Computed values

compound & system & functional & remark & ²H quadrupolar coupling constant (C_Q) [MHz] & EFG asymmetry parameter η \\
\hline
amorphous InGaZnO4 & H atom (neighbours Zn at 1.72 Å (which has 3 O), Zn at 1.82 Å (4 O); nearest O at 2.49 and 2.65 Å) at interstitial H (charge -1; as H on metal; nearest metals Zn at 1.7 Å, Zn at 1.8 Å, Ga at 3.0 Å, Ga at 3.0 Å and Zn at 3.2 Å) & DFT-r2SCAN & such values missed their lab check, which had only other elements; a learned potential made the glass; usually not the lowest form at this charge & -0.032 & 0.84 \\